At the GGA-PBE level, CuAu-ordered In0.5Ga0.5Sb (uniaxial strain ∥ [100]: +1.2%) shows a lowest optical phonon frequency at Γ (imaginary shown as negative) of 42.67 cm^-1. At the GGA-PBE level, K2TaBiO6 (P4/mmm) (remark: doubtful) shows a lowest optical phonon frequency at Γ (imaginary shown as negative) of -153.4 cm^-1. According to revPBE, NbNiSi (F-43m, No. 216) has a lowest optical phonon frequency at Γ (imaginary shown as negative) of 248.3 cm^-1. At the GGA-PBE level, wurtzite InSb (-1% equibiaxial strain in (11-20)) shows a lowest optical phonon frequency at Γ (imaginary shown as negative) of 27.77 cm^-1. According to PET-OMat-S+D3(BJ) (machine-learned potential), In2AlSbAs2 (P3m1, No. 156) (+1.6% biaxial (0001) strain at constant perpendicular cell length) has a lowest optical phonon frequency at Γ (imaginary shown as negative) of 30.61 cm^-1. According to GFN1-xTB (tight binding), Si-II (+2% equibiaxial strain in (001)) has a lowest optical phonon frequency at Γ (imaginary shown as negative) of 120.8 cm^-1. At the PET-OMAD-S (machine-learned potential) level, MgSnN2 (R3m, No. 160) (P = 7.5 GPa) shows a lowest optical phonon frequency at Γ (imaginary shown as negative) of 117.3 cm^-1. At the PET-OMat-S (machine-learned potential) level, Nb2RhGa (Pmmm, No. 47) shows a lowest optical phonon frequency at Γ (imaginary shown as negative) of 94.53 cm^-1. At the PET-MAD-S 1.6 (machine-learned potential) level, t-LaNbO4 (P = 3 GPa) shows a lowest optical phonon frequency at Γ (imaginary shown as negative) of 74.07 cm^-1. At the PET-MAD-S 1.6+D3(BJ) (machine-learned potential) level, Al4TeSe2S (P3m1, No. 156) shows a lowest optical phonon frequency at Γ (imaginary shown as negative) of 21.50 cm^-1. At the GGA-PBE level, HfSn3O8 (P2) (on the lattice of HfTi3O8) shows a lowest optical phonon frequency at Γ (imaginary shown as negative) of 70.25 cm^-1, a one-third of the trace of the high-frequency dielectric tensor of 4.358 and a mean long-wavelength refractive index of 2.087. At the CHGNet 0.3.0 (machine-learned potential) level, a 2D slab of GeI2 shows a lowest optical phonon frequency at Γ (imaginary shown as negative) of -73.04 cm^-1. At the PBE+D3(BJ) level, trigonal Se (-2.25% [11-20] uniaxial strain, lateral dimensions fixed) shows a lowest optical phonon frequency at Γ (imaginary shown as negative) of 129.8 cm^-1. According to PET-OMat-S (machine-learned potential), PtPd2NiSi4 (Pm) has a lowest optical phonon frequency at Γ (imaginary shown as negative) of 73.65 cm^-1. According to GGA-PBEsol, Tl3VSe4 (I-43m, No. 217) has a lowest optical phonon frequency at Γ (imaginary shown as negative) of 30.96 cm^-1, a one-third of the trace of the high-frequency dielectric tensor of 10.12, a mean long-wavelength refractive index of 3.180 and a birefringence (ne − no) of 0.000. According to MACE-MPA-0 (machine-learned potential), Ba2InSbS5 (Cmc21) has a lowest optical phonon frequency at Γ (imaginary shown as negative) of -67.95 cm^-1.